Calculated properties

AlS (space group R3m, rhombohedral) / G0W0 from r2SCAN, before the exciton / calculated E_g (G0W0, no excitonic correction): 2.80 eV
beta-NaFeO2-type GaLiS2 / G0W0 from r2SCAN, before the exciton / calculated E_g (G0W0, no excitonic correction): 4.90 eV
Sc2Ba3O6 (space group I4/mmm, tetragonal) / G0W0 from r2SCAN, before the exciton / calculated E_g (G0W0, no excitonic correction): 3.80 eV
pyrite-type SnO2 (space group Pa-3) / G0W0 from r2SCAN, before the exciton / calculated E_g (G0W0, no excitonic correction): 2.91 eV
SnGeO3 (space group R-3) / G0W0 from r2SCAN, before the exciton / calculated E_g (G0W0, no excitonic correction): 3.63 eV
MgAl2GeN4 (space group Pmn21) / G0W0 from r2SCAN, before the exciton / calculated E_g (G0W0, no excitonic correction): 5.48 eV
Sn2TiO4 (space group P42/mbc, tetragonal) / G0W0 from r2SCAN, before the exciton / calculated E_g (G0W0, no excitonic correction): 2.47 eV
Sc2CaO4 (space group Pnma, orthorhombic) / G0W0 from r2SCAN, before the exciton / calculated E_g (G0W0, no excitonic correction): 6.08 eV